ωB97M-V//ωB97X-D3(BJ) run on gaseous MgH, name: magnesium monohydride finished: Mg(3s) character of the attached electron's orbital at the anion's equilibrium geometry = 52 %, H(1s) character of the attached electron's orbital at the anion's equilibrium geometry = 27 %, excess-electron MO fraction outside the free atoms' occupied AO shells (optimized anion) = 21 %, √⟨r²⟩ of the excess-electron orbital at the anion's equilibrium structure = 2.5 Å
ωB97M-V//ωB97X-D3(BJ) run on gaseous MgH(OH), name: hydrido(hydroxo)magnesium finished: Mg(3s) character of the attached electron's orbital at the anion's equilibrium geometry = 40 %, H(1s) character of the attached electron's orbital at the anion's equilibrium geometry = 13 %, excess-electron MO fraction outside the free atoms' occupied AO shells (optimized anion) = 43 %, √⟨r²⟩ of the excess-electron orbital at the anion's equilibrium structure = 2.9 Å
ωB97M-V//ωB97X-D3(BJ) run on gaseous Mg(NH2)(OtBu), name: amido(tert-butoxo)magnesium finished: Mg(3s) character of the attached electron's orbital at the anion's equilibrium geometry = 57 %, excess-electron MO fraction outside the free atoms' occupied AO shells (optimized anion) = 33 %, √⟨r²⟩ of the excess-electron orbital at the anion's equilibrium structure = 2.6 Å
ωB97M-V//ωB97X-D3(BJ) run on gaseous MgCl(OtBu), name: (tert-butoxo)chloromagnesium finished: Mg(3s) character of the attached electron's orbital at the anion's equilibrium geometry = 63 %, Cl(3p) character of the attached electron's orbital at the anion's equilibrium geometry = 6 %, excess-electron MO fraction outside the free atoms' occupied AO shells (optimized anion) = 25 %, √⟨r²⟩ of the excess-electron orbital at the anion's equilibrium structure = 2.3 Å